Calculated properties

Fe5CoNi4, film, in (110) orientation,, ~8 Å thick ({310} of the parent tetragonal lattice), outermost Fe replaced by Mn; HSE06 (remark: doubtful: the cells may be in different spin or electronic states, so their differences needn't come from the stated change); vacuum work function: 3.86 eV
ordered Ga0.2Al0.8As0.2Sb0.8 [R3m], (11-20) facet, film thickness 6.4 Å; vdW-DF3-opt2; ionization potential (IP): 5.13 eV
Ba2P [Fd-3m]; PET-OMAD-S (machine-learned potential); V/N: 46.8 Å³/atom
gallium(II) sulfide (GaS) [R-3m], Ti_Ga, substituted fraction x = 1/14; r2SCAN+D3(BJ); energy of substitution: 0.36 eV